When WPt₉In₂ (P4/mmm, no. 123) is calculated with DFT (r2SCAN), the E_form is -0.4 eV atom⁻¹.
We ran r2SCAN+rVV10 on a neutral Ta-on-Mn antisite (6-fold site) in Mn2InTaO6 (R3) (40-atom cell) (remark: doubtful: the moment doesn't fit the electron count, so bands are partly filled on this k-mesh) and found that its total spin magnetic moment of the cell is 4.188 μ_B and its largest single-site spin moment (m_max) is 4.263 μ_B.